DFT results

crystal & symmetry & method & result \\
\hline
Sc$_3$NiAl$_5$ & P-62m & r2SCAN & scandium 3d density of states at the Fermi energy per eV per scandium atom 0.48; nickel 3d density of states at the Fermi energy per eV per nickel atom 0.22; aluminum 3p density of states at the Fermi energy per eV per aluminum atom 0.16 \\
Fe$_4$Ni$_{15}$Ge & P4/mmm & r2SCAN & minimum Ni–Ni interatomic distance 2.47 Å; minimum Fe–Ni interatomic distance 2.48 Å; minimum Ni–Ge interatomic distance 2.49 Å \\
P$_3$TeO$_9$ & Cc & r2SCAN & effective mass of electrons along the crystallographic b axis 17 m₀; electron effective mass m* parallel to the reciprocal axis a* 18 m₀; electron effective mass along c 39 m₀ \\
CaCdCl4 & P2/m & r²SCAN+rVV10 & average volume per atom 26.1 Å3/atom \\